Relaxed structures from a DFT study of C on Ge's site at the 90° Shockley partial in Ge (Fd-3m)

They can include metastable forms and reference structures, such as a clean host or a free molecule. Learned potentials proposed many of the starting structures, and made any amorphous part.

The defect in the dipole's cell (CGe575, charge +2), relaxed in r2SCAN:
576
Lattice="19.6666 -19.7399 -0.006 21.9507 19.7399 -0.0039 0 0 16.0607" pbc="T T T"
Ge 17.178 -13.556 0.049
Ge 24.1 -13.556 0.041
Ge 19.491 -12.737 0.039
Ge 26.37 -12.686 0.03
Ge 12.454 -10.285 0.035
Ge 19.457 -10.271 -0.006
Ge 14.792 -9.449 -0.001
Ge 32.076 6.045 0.044
Ge 34.406 6.952 0.049
Ge 27.424 9.428 0.009
Ge 22.749 10.281 -0.006
Ge 29.756 10.277 0.036
Ge 15.829 12.715 0.035
Ge 22.715 12.746 0.041
Ge 18.103 13.571 0.043
Ge 21.934 -16.855 0.103
Ge 17.286 -16.02 0.093
Ge 7.802 -6.955 0.06
Ge 10.133 -6.049 0.053
Ge 10.123 -3.524 0.075
Ge 5.281 -2.873 0.119
Ge 33.136 -2.949 0.125
Ge 36.927 2.88 0.106
Ge 9.04 3.029 0.119
Ge 32.093 3.527 0.063
Ge 4.54 3.727 0.105
Ge 25.03 13.56 0.051
Ge 17.996 16.027 0.101
Ge 24.924 16.026 0.098
Ge 20.272 16.864 0.107
Ge 39.631 -0.411 0.195
Ge 2.586 0.419 0.206
Ge 4.941 -0.411 0.272
Ge 37.283 0.423 0.26
Ge 32.616 -0.579 0.599
Ge 9.488 0.65 0.551
Ge 11.865 0.667 1.492
Ge 30.126 -0.542 1.821
Ge 16.454 -0.411 1.763
Ge 18.817 0.415 1.824
Ge 25.869 0.425 1.793
Ge 29.771 -10.219 1.935
Ge 32.079 -7.071 1.93
Ge 25.221 -6.983 1.941
Ge 20.666 -6.157 1.943
Ge 27.519 -6.183 1.917
Ge 20.788 -3.691 1.904
Ge 27.577 -3.745 1.886
Ge 13.731 -3.632 1.901
Ge 29.869 -2.989 1.923
Ge 16.133 -2.863 1.893
Ge 23.125 -2.851 1.892
Ge 23.478 -0.405 1.856
Ge 19.103 2.87 1.888
Ge 26.067 2.874 1.872
Ge 12.308 3.05 1.864
Ge 28.474 3.552 1.901
Ge 21.434 3.709 1.896
Ge 14.619 3.76 1.876
Ge 14.677 6.202 1.92
Ge 21.546 6.174 1.942
Ge 16.978 7.003 1.94
Ge 23.875 6.994 1.949
Ge 10.119 7.105 1.938
Ge 12.427 10.251 1.94
Ge 22.951 -12.732 2.042
Ge 15.967 -10.271 2.012
Ge 22.911 -10.272 1.994
Ge 18.296 -9.452 1.997
Ge 11.285 -9.435 2.045
Ge 25.201 -9.432 1.982
Ge 18.335 -6.983 1.954
Ge 11.302 -6.922 2.048
Ge 34.349 -6.22 2.037
Ge 13.66 -6.12 1.96
Ge 28.561 6.061 1.986
Ge 7.847 6.258 2.05
Ge 30.903 6.895 2.045
Ge 30.918 9.412 2.045
Ge 16.998 9.453 1.984
Ge 23.912 9.461 1.997
Ge 19.292 10.287 1.995
Ge 26.243 10.269 2.01
Ge 19.253 12.746 2.044
Ge 18.474 -16.848 2.11
Ge 20.769 -16.021 2.102
Ge 13.666 -13.588 2.066
Ge 20.656 -13.56 2.053
Ge 15.991 -12.745 2.051
Ge 6.592 -6.152 2.071
Ge 34.273 -3.782 2.106
Ge 6.511 -3.675 2.113
Ge 36.512 -2.884 2.112
Ge 8.83 -2.771 2.122
Ge 33.384 2.778 2.115
Ge 5.687 2.895 2.123
Ge 35.701 3.682 2.101
Ge 7.911 3.825 2.115
Ge 26.219 12.746 2.052
Ge 21.549 13.569 2.055
Ge 21.438 16.03 2.105
Ge 23.734 16.853 2.114
Ge 1.47 -0.419 2.209
Ge 40.739 0.425 2.201
Ge 36.174 -0.43 2.285
Ge 6.052 0.441 2.304
Ge 8.433 -0.328 2.489
Ge 33.809 0.349 2.462
Ge 12.931 -0.313 3.574
C 29.235 0.306 3.631
Ge 27.198 -0.303 3.736
Ge 15.331 0.427 3.746
Ge 19.942 -0.415 3.837
Ge 22.299 0.429 3.835
Ge 29.549 2.402 3.84
Ge 28.624 -9.442 3.946
Ge 28.623 -7.023 3.927
Ge 30.939 -6.324 3.932
Ge 24.133 -6.113 3.943
Ge 30.936 -3.925 3.909
Ge 17.282 -3.698 3.907
Ge 24.268 -3.635 3.9
Ge 19.643 -2.872 3.902
Ge 12.56 -2.764 3.9
Ge 26.603 -2.776 3.877
Ge 15.67 2.876 3.876
Ge 22.572 2.886 3.899
Ge 17.988 3.699 3.897
Ge 24.932 3.702 3.899
Ge 11.258 3.934 3.897
Ge 18.092 6.162 3.944
Ge 11.259 6.337 3.935
Ge 13.574 7.044 3.931
Ge 26.369 -12.69 4.046
Ge 12.438 -10.314 4.05
Ge 19.463 -10.265 4.009
Ge 26.333 -10.253 3.994
Ge 14.78 -9.466 4.014
Ge 21.776 -9.434 3.996
Ge 14.817 -6.975 3.972
Ge 21.818 -6.963 3.955
Ge 17.171 -6.169 3.955
Ge 25.031 6.169 3.952
Ge 20.403 6.995 3.953
Ge 27.386 6.955 3.967
Ge 27.419 9.444 4.012
Ge 13.573 9.466 3.951
Ge 20.436 9.46 3.999
Ge 15.865 10.276 3.994
Ge 22.748 10.281 4.009
Ge 29.755 10.281 4.047
Ge 15.829 12.715 4.043
Ge 21.933 -16.856 4.119
Ge 17.287 -16.021 4.109
Ge 17.18 -13.556 4.064
Ge 24.099 -13.558 4.057
Ge 19.494 -12.734 4.054
Ge 7.802 -6.953 4.073
Ge 10.132 -6.048 4.067
Ge 10.122 -3.524 4.09
Ge 33.141 -2.989 4.125
Ge 5.28 -2.873 4.134
Ge 36.928 2.877 4.122
Ge 9.04 3.029 4.135
Ge 32.011 3.397 4.071
Ge 4.54 3.725 4.12
Ge 32.037 5.965 4.056
Ge 34.379 6.908 4.062
Ge 22.715 12.746 4.056
Ge 18.103 13.57 4.057
Ge 25.03 13.56 4.066
Ge 17.997 16.026 4.112
Ge 24.923 16.025 4.113
Ge 20.272 16.864 4.121
Ge 39.619 -0.412 4.216
Ge 2.586 0.419 4.223
Ge 4.941 -0.411 4.288
Ge 37.262 0.417 4.282
Ge 32.66 -0.596 4.488
Ge 9.488 0.65 4.567
Ge 30.206 -0.513 5.231
Ge 11.865 0.667 5.508
Ge 25.847 0.427 5.734
Ge 29.869 -2.937 5.826
Ge 16.454 -0.411 5.778
Ge 23.46 -0.4 5.811
Ge 18.817 0.415 5.838
Ge 32.082 -7.082 5.948
Ge 27.527 -6.176 5.928
Ge 20.784 -3.692 5.911
Ge 27.59 -3.735 5.884
Ge 13.731 -3.633 5.915
Ge 16.133 -2.863 5.907
Ge 23.119 -2.848 5.897
Ge 19.102 2.871 5.902
Ge 26.075 2.872 5.909
Ge 12.308 3.05 5.88
Ge 28.489 3.541 5.856
Ge 21.434 3.709 5.909
Ge 14.619 3.76 5.891
Ge 28.558 6.056 5.937
Ge 14.677 6.202 5.936
Ge 15.963 -10.276 6.025
Ge 22.913 -10.27 6.009
Ge 29.771 -10.221 5.952
Ge 18.293 -9.455 6.01
Ge 25.204 -9.428 5.995
Ge 18.333 -6.986 5.967
Ge 25.228 -6.978 5.954
Ge 20.663 -6.158 5.954
Ge 34.351 -6.23 6.05
Ge 13.66 -6.12 5.974
Ge 21.546 6.174 5.957
Ge 30.9 6.892 6.045
Ge 16.977 7.004 5.955
Ge 23.876 6.994 5.963
Ge 10.118 7.104 5.954
Ge 16.997 9.454 5.998
Ge 23.911 9.462 6.011
Ge 12.428 10.243 5.96
Ge 19.291 10.287 6.011
Ge 26.243 10.269 6.023
Ge 18.474 -16.848 6.125
Ge 20.77 -16.021 6.118
Ge 13.657 -13.598 6.079
Ge 20.656 -13.56 6.068
Ge 15.984 -12.752 6.063
Ge 22.952 -12.731 6.057
Ge 11.284 -9.436 6.056
Ge 11.302 -6.923 6.06
Ge 6.591 -6.152 6.086
Ge 34.285 -3.795 6.112
Ge 6.511 -3.675 6.128
Ge 36.516 -2.887 6.124
Ge 8.83 -2.771 6.137
Ge 33.363 2.753 6.116
Ge 5.687 2.894 6.139
Ge 35.684 3.667 6.11
Ge 7.911 3.824 6.131
Ge 7.847 6.257 6.065
Ge 30.918 9.409 6.051
Ge 19.252 12.747 6.06
Ge 26.218 12.746 6.067
Ge 21.548 13.569 6.069
Ge 21.436 16.03 6.12
Ge 23.732 16.852 6.13
Ge 1.469 -0.42 6.224
Ge 40.737 0.425 6.215
Ge 36.117 -0.441 6.296
Ge 6.052 0.441 6.319
Ge 8.433 -0.328 6.505
Ge 33.717 0.314 6.476
Ge 29.274 0.335 7.515
Ge 12.932 -0.313 7.589
Ge 19.956 -0.413 7.843
Ge 26.889 -0.406 7.756
Ge 15.33 0.428 7.761
Ge 22.32 0.427 7.834
Ge 28.629 -7.011 7.94
Ge 30.933 -6.269 7.92
Ge 30.931 -3.852 7.87
Ge 17.287 -3.694 7.92
Ge 24.224 -3.678 7.911
Ge 19.648 -2.869 7.914
Ge 26.54 -2.853 7.883
Ge 12.561 -2.764 7.915
Ge 29.643 2.768 7.901
Ge 15.67 2.878 7.892
Ge 22.57 2.885 7.914
Ge 17.988 3.7 7.912
Ge 24.923 3.707 7.917
Ge 11.258 3.934 7.913
Ge 13.575 7.041 7.949
Ge 19.456 -10.272 8.023
Ge 26.337 -10.247 8.008
Ge 14.79 -9.451 8.028
Ge 21.767 -9.445 8.01
Ge 28.628 -9.432 7.96
Ge 14.824 -6.965 7.986
Ge 21.802 -6.98 7.968
Ge 17.176 -6.164 7.969
Ge 24.112 -6.141 7.955
Ge 18.091 6.164 7.96
Ge 25.034 6.171 7.965
Ge 11.26 6.336 7.951
Ge 27.397 6.933 7.96
Ge 20.403 6.995 7.968
Ge 27.423 9.429 8.015
Ge 13.574 9.462 7.97
Ge 20.435 9.46 8.015
Ge 15.866 10.274 8.01
Ge 22.748 10.281 8.024
Ge 21.934 -16.856 8.134
Ge 17.279 -16.024 8.121
Ge 17.174 -13.56 8.077
Ge 24.101 -13.556 8.071
Ge 19.488 -12.739 8.068
Ge 26.37 -12.685 8.06
Ge 12.452 -10.287 8.064
Ge 7.802 -6.956 8.085
Ge 10.133 -6.049 8.08
Ge 10.123 -3.525 8.104
Ge 33.168 -3.007 8.142
Ge 5.28 -2.874 8.15
Ge 36.918 2.875 8.132
Ge 32.082 3.521 8.086
Ge 4.54 3.727 8.136
Ge 32.072 6.041 8.071
Ge 34.402 6.948 8.077
Ge 29.756 10.276 8.057
Ge 15.829 12.713 8.06
Ge 22.714 12.747 8.072
Ge 18.101 13.571 8.074
Ge 25.029 13.56 8.081
Ge 17.995 16.027 8.131
Ge 24.922 16.025 8.129
Ge 20.269 16.864 8.136
Ge 39.604 -0.413 8.221
Ge 2.585 0.419 8.237
Ge 9.041 3.028 8.15
Ge 4.94 -0.412 8.303
Ge 37.24 0.413 8.281
Ge 32.715 -0.636 8.582
Ge 9.49 0.649 8.583
Ge 30.336 -0.645 9.481
Ge 11.869 0.667 9.525
Ge 16.459 -0.411 9.79
Ge 18.823 0.415 9.847
Ge 25.771 0.428 9.79
Ge 32.072 -7.054 9.947
Ge 27.524 -6.176 9.943
Ge 20.778 -3.694 9.928
Ge 27.585 -3.736 9.901
Ge 13.734 -3.63 9.93
Ge 29.892 -3.019 9.881
Ge 16.136 -2.862 9.921
Ge 23.11 -2.854 9.915
Ge 23.413 -0.4 9.854
Ge 19.102 2.871 9.917
Ge 26.079 2.877 9.916
Ge 12.309 3.05 9.895
Ge 28.48 3.64 9.916
Ge 21.433 3.707 9.925
Ge 14.62 3.761 9.909
Ge 15.966 -10.271 10.04
Ge 22.911 -10.272 10.024
Ge 29.771 -10.216 9.966
Ge 18.295 -9.454 10.026
Ge 25.202 -9.431 10.01
Ge 18.332 -6.985 9.982
Ge 25.225 -6.983 9.968
Ge 20.661 -6.16 9.97
Ge 13.663 -6.116 9.989
Ge 28.548 6.12 9.984
Ge 14.676 6.205 9.956
Ge 21.548 6.173 9.971
Ge 16.977 7.005 9.973
Ge 23.878 6.996 9.978
Ge 10.119 7.107 9.969
Ge 16.996 9.456 10.018
Ge 23.913 9.462 10.026
Ge 12.423 10.264 9.965
Ge 19.291 10.287 10.028
Ge 26.247 10.262 10.032
Ge 18.47 -16.849 10.138
Ge 20.766 -16.023 10.131
Ge 13.664 -13.586 10.095
Ge 20.654 -13.561 10.082
Ge 15.989 -12.746 10.08
Ge 22.95 -12.733 10.072
Ge 11.289 -9.425 10.073
Ge 11.305 -6.916 10.076
Ge 6.593 -6.154 10.099
Ge 34.354 -6.238 10.071
Ge 34.29 -3.807 10.139
Ge 6.512 -3.677 10.142
Ge 36.514 -2.881 10.145
Ge 33.375 2.782 10.138
Ge 35.696 3.679 10.128
Ge 7.912 3.826 10.146
Ge 7.847 6.259 10.079
Ge 30.906 6.918 10.067
Ge 30.921 9.426 10.069
Ge 19.25 12.748 10.077
Ge 26.221 12.741 10.078
Ge 21.547 13.57 10.086
Ge 21.433 16.031 10.137
Ge 23.731 16.851 10.146
Ge 8.831 -2.772 10.152
Ge 1.462 -0.421 10.236
Ge 40.726 0.423 10.224
Ge 5.688 2.895 10.154
Ge 36.149 -0.429 10.329
Ge 6.054 0.441 10.333
Ge 8.434 -0.328 10.519
Ge 33.771 0.344 10.519
Ge 12.939 -0.312 11.606
Ge 29.292 0.329 11.621
Ge 26.894 -0.411 11.771
Ge 15.341 0.426 11.779
Ge 30.942 -3.899 11.92
Ge 17.285 -3.694 11.937
Ge 24.22 -3.681 11.927
Ge 19.645 -2.871 11.932
Ge 26.536 -2.856 11.902
Ge 12.565 -2.763 11.931
Ge 19.936 -0.414 11.868
Ge 22.287 0.43 11.866
Ge 29.653 2.778 11.915
Ge 15.672 2.875 11.907
Ge 22.57 2.887 11.93
Ge 17.989 3.697 11.928
Ge 24.928 3.709 11.928
Ge 11.259 3.936 11.927
Ge 19.457 -10.272 12.039
Ge 26.334 -10.25 12.024
Ge 14.792 -9.449 12.044
Ge 21.768 -9.445 12.026
Ge 28.625 -9.435 11.975
Ge 14.824 -6.963 12.002
Ge 21.802 -6.981 11.983
Ge 28.626 -7.014 11.956
Ge 30.939 -6.302 11.956
Ge 17.176 -6.163 11.985
Ge 24.111 -6.143 11.971
Ge 18.094 6.161 11.975
Ge 25.034 6.176 11.982
Ge 11.259 6.339 11.966
Ge 20.406 6.993 11.984
Ge 27.387 6.97 11.997
Ge 13.57 7.057 11.963
Ge 13.565 9.484 11.984
Ge 20.438 9.458 12.03
Ge 27.419 9.452 12.043
Ge 15.863 10.278 12.031
Ge 22.75 10.281 12.039
Ge 21.932 -16.856 12.148
Ge 17.285 -16.021 12.138
Ge 17.177 -13.557 12.094
Ge 24.099 -13.557 12.086
Ge 19.49 -12.738 12.084
Ge 26.369 -12.687 12.075
Ge 12.454 -10.282 12.08
Ge 7.804 -6.95 12.103
Ge 10.135 -6.045 12.097
Ge 10.125 -3.522 12.12
Ge 32.089 3.534 12.107
Ge 4.539 3.726 12.15
Ge 32.076 6.052 12.088
Ge 34.407 6.954 12.094
Ge 29.757 10.286 12.077
Ge 15.825 12.716 12.086
Ge 22.715 12.746 12.086
Ge 18.099 13.573 12.091
Ge 25.033 13.552 12.096
Ge 24.924 16.02 12.143
Ge 33.163 -3.003 12.157
Ge 5.281 -2.875 12.164
Ge 39.618 -0.411 12.246
Ge 2.584 0.419 12.248
Ge 36.925 2.88 12.151
Ge 9.041 3.029 12.165
Ge 17.991 16.03 12.151
Ge 20.268 16.864 12.155
Ge 4.94 -0.412 12.315
Ge 37.261 0.419 12.313
Ge 32.723 -0.629 12.61
Ge 9.49 0.65 12.596
Ge 11.868 0.668 13.538
Ge 30.355 -0.646 13.59
Ge 16.464 -0.411 13.815
Ge 25.769 0.427 13.798
Ge 20.779 -3.694 13.945
Ge 27.58 -3.738 13.92
Ge 13.735 -3.629 13.947
Ge 29.888 -3.022 13.907
Ge 16.138 -2.862 13.94
Ge 23.112 -2.855 13.932
Ge 23.413 -0.401 13.867
Ge 18.83 0.413 13.88
Ge 19.103 2.87 13.934
Ge 26.078 2.876 13.929
Ge 12.308 3.051 13.91
Ge 28.48 3.637 13.928
Ge 21.433 3.706 13.941
Ge 14.619 3.762 13.92
Ge 22.911 -10.272 14.039
Ge 29.77 -10.216 13.982
Ge 18.295 -9.453 14.041
Ge 25.203 -9.431 14.026
Ge 18.332 -6.984 13.998
Ge 25.224 -6.983 13.984
Ge 32.068 -7.05 13.993
Ge 20.661 -6.16 13.986
Ge 27.522 -6.177 13.959
Ge 13.664 -6.115 14.006
Ge 28.55 6.118 14
Ge 14.676 6.206 13.964
Ge 21.549 6.172 13.989
Ge 16.978 7.003 13.986
Ge 23.878 6.996 13.995
Ge 10.118 7.108 13.984
Ge 16.998 9.453 14.031
Ge 23.913 9.462 14.043
Ge 12.421 10.268 13.995
Ge 19.292 10.287 14.041
Ge 20.77 -16.021 14.147
Ge 13.666 -13.585 14.111
Ge 20.656 -13.56 14.098
Ge 15.991 -12.745 14.095
Ge 22.951 -12.732 14.087
Ge 15.967 -10.27 14.056
Ge 11.289 -9.424 14.089
Ge 11.306 -6.915 14.093
Ge 6.593 -6.153 14.118
Ge 34.346 -6.22 14.095
Ge 35.697 3.68 14.144
Ge 7.847 6.26 14.095
Ge 30.907 6.919 14.085
Ge 30.921 9.427 14.087
Ge 26.247 10.262 14.063
Ge 19.252 12.747 14.09
Ge 26.221 12.741 14.102
Ge 21.55 13.569 14.1
Ge 18.474 -16.847 14.155
Ge 34.273 -3.782 14.168
Ge 6.512 -3.676 14.158
Ge 36.508 -2.876 14.166
Ge 8.831 -2.772 14.168
Ge 40.744 0.427 14.241
Ge 33.378 2.776 14.153
Ge 5.687 2.895 14.168
Ge 7.911 3.826 14.16
Ge 21.437 16.03 14.152
Ge 23.734 16.851 14.159
Ge 1.474 -0.42 14.251
Ge 6.051 0.441 14.347
Ge 36.148 -0.424 14.352
Ge 8.433 -0.327 14.533
Ge 33.759 0.339 14.564
Ge 12.932 -0.313 15.62
Ge 29.286 0.33 15.734
Ge 26.893 -0.407 15.779
Ge 15.331 0.428 15.792
Ge 24.226 -3.68 15.945
Ge 26.543 -2.854 15.924
Ge 12.561 -2.764 15.946
Ge 19.965 -0.414 15.897
Ge 22.333 0.424 15.906
Ge 29.651 2.779 15.928
Ge 15.67 2.877 15.921
Ge 22.569 2.884 15.946
Ge 17.989 3.698 15.943
Ge 24.919 3.708 15.937
Ge 11.258 3.934 15.942
Ge 26.335 -10.248 16.04
Ge 21.768 -9.444 16.042
Ge 28.626 -9.433 15.992
Ge 14.825 -6.964 16.018
Ge 21.803 -6.979 15.999
Ge 28.623 -7.012 15.974
Ge 30.925 -6.264 15.993
Ge 17.178 -6.163 16.002
Ge 24.112 -6.142 15.987
Ge 30.917 -3.848 15.971
Ge 17.29 -3.694 15.955
Ge 19.652 -2.869 15.952
Ge 18.092 6.161 15.99
Ge 25.034 6.172 15.999
Ge 11.259 6.337 15.98
Ge 27.398 6.931 16.032
Ge 13.574 7.045 15.976
Ge 20.403 6.995 15.998
Ge 13.573 9.467 15.996
Ge 20.437 9.46 16.045
Ge 15.865 10.276 16.042
